First-principles data

Compound & Symmetry & Method & Result \\
\hline
K2BaSb2O7 & I4/mmm & r2SCAN shifted to the HSE06 gap & computed absorption onset relative to the band gap 0.36 eV; energy at which direct absorption first reaches 10 per micrometre 2.93 eV; α at 589 nm (direct transitions only) 1.3 per μm; theoretical maximum power conversion efficiency of a 0.5 μm thick solar cell from direct absorption 16.1 % \\
Fe2CoRhN & P4/mmm & r2SCAN & volume 11.1 Å^3/atom \\
BaSn2Bi & Cmcm & r2SCAN+rVV10 & Ba 5d projected DOS at the Fermi level (states/eV per Ba atom) 0.33; Sn 5s projected DOS at the Fermi level (states/eV per Sn atom) 0.058; Sn 5p projected DOS at the Fermi level (states/eV per Sn atom) 0.62; Bi 6s projected DOS at the Fermi level (states/eV per Bi atom) 0.073; Bi 6p projected DOS at the Fermi level (states/eV per Bi atom) 0.45 \\
Cu(OH)F & P21/c & r2SCAN+rVV10 & conduction-band effective mass at 4° from the c axis 3.4 m_0; conduction-band effective mass along b 4.3 m_0 \\
Li3Al3SiO8 & R-3m & r2SCAN & minimum silicon–oxygen bond distance d_min 1.80 angstrom; minimum aluminum–oxygen bond distance d_min 1.88 angstrom; minimum lithium–oxygen bond distance d_min 2.09 angstrom \\
ScIr3B4 & P63/m & r2SCAN & unscreened Drude plasma energy 2.02 eV; lowest of the three principal unscreened plasma energies 1.82 eV; fraction of incident sunlight absorbed by an opaque specimen 51 %; visible light transmission (VLT) through a 10 nm film 17 %; bandwidth of hyperbolic dispersion 0.00 eV; average imaginary part of the interband relative permittivity (800–2500 nm) 16 \\
Nb4Pd3Se12 & C2/m & r2SCAN+rVV10 & volume 22.1 Å^3/atom \\
Ta3C2P & P63/mmc & r2SCAN & imaginary part of the dielectric constant due to interband transitions at 0.5 eV 90; imaginary part of the dielectric constant due to interband transitions at 0.75 eV 62; imaginary part of the dielectric constant due to interband transitions at 1 eV 49; imaginary part of the dielectric constant due to interband transitions at 1.25 eV 41; imaginary part of the dielectric constant due to interband transitions at 1.5 eV 41; imaginary part of the dielectric constant due to interband transitions at 2 eV 30 \\